Compound, Symmetry, Case, Functional, Remark, Formation energy per atom [eV atom⁻¹]
TiZrN2, "P-6m2, hexagonal", -, PBE, -, -1.6
Ti2W2CN, Imm2, -, PBE, -, -0.6
Zr2S3Te, "C2, monoclinic", -, r2SCAN, -, -1.3
In2IBr, Amm2, 1 + 1 superlattice, PBEsol, -, -0.6
In2AlGaO6, "R3, rhombohedral", -, PBE, -, -1.9
SnMgGe2N4, "Cm, monoclinic", -, PET-OMAD-S (machine-learned potential), -, -0.2
Al2SbAs, P-4m2, 2 + 2 superlattice, PET-OMAD-S (machine-learned potential), -, -0.3
SrPtAl, "P-6m2, hexagonal", -, PBE, doubtful: it includes the strain energy of another functional's geometry, -0.8
ScInO3, P-3m1, 2 + 2 superlattice, PBE, doubtful: it includes the strain energy of another functional's geometry, -2.4
SnGeSi2O8, Pm, 2 + 2 superlattice, MACE-MPA-0+D3(BJ) (machine-learned potential), -, -2.3
Au2CuPdIn3Sn, "Pmm2, orthorhombic", 1 + 1 superlattice, PET-OMAD-S (machine-learned potential), -, -0.2
MnFeCoNi2, "Pm, monoclinic", 1 + 1 superlattice, MACE-MPA-0 (machine-learned potential), -, 0.0